First-principles data

According to r²SCAN+rVV10, orthorhombic CaBr2(110) deposited on cubic Si(110), lattice match 2 has a work of interfacial separation of 0.493 J m-2, a shortest interatomic distance across the interface of 2.37 Å and an interface dipole potential step ΔV of 0.324 eV.

At the r²SCAN+rVV10 level, tetragonal NbAs(103) deposited on orthorhombic NdBO3(100), lattice match 2 shows a shortest interatomic distance across the interface of 2.18 Å and an interface dipole potential step ΔV of 1.55 eV.

At the r²SCAN+rVV10 level, orthorhombic Ge2ON2(110) deposited on tetragonal Ca3BN3(110) shows a work of interfacial separation of 1.98 J m-2, a shortest interatomic distance across the interface of 1.83 Å and an interface dipole potential step ΔV of 2.16 eV.

According to r²SCAN+rVV10 with HSE06 band edges, the pyrite-type PdAs2(100)/orthorhombic PtGeSe(010) contact (remark: this method failed a lab check: a barrier's change between two metals on one substrate) has a barrier height Φ_Bn of 0.549 eV and a barrier height Φ_Bp of 0.348 eV.

At the r²SCAN+rVV10 with HSE06 band edges level, a hexagonal AgCoO2(10-12)/tetragonal CuInSe2(101) stack shows a VBM of AgCoO2 relative to CuInSe2 of -1.16 eV and a CBM of AgCoO2 relative to CuInSe2 of 0.898 eV.

At the r²SCAN+rVV10 level, double-layer CrSiTe3 shows a normal interface stiffness (K_nn) of 41.2 GPa/nm, a shear stiffness K_s of 12.6 GPa/nm and an interlayer gap d_gap (nucleus to nucleus) of 3.54 Å.

According to r²SCAN+rVV10 with HSE06 band edges, a yellow TlI(001)/tetragonal AlGaAs2(100) [zincblende (110)] stack has a VBM of TlI relative to AlGaAs2 of -1.13 eV and a CBM of TlI relative to AlGaAs2 of -0.631 eV.

According to r²SCAN+rVV10 with HSE06 band edges, the tetragonal WB(001)/monoclinic MnPS3(001) contact (remark: this method failed a lab check: a barrier's change between two metals on one substrate) has a barrier height Φ_Bn of 1.38 eV and a barrier height Φ_Bp of 1.61 eV.